First-principles data

According to r2SCAN+D4, BiFO₃Te (P2₁/c, No. 14) has a calculated smallest valence-to-conduction band separation at the same k-point of 3.34 eV.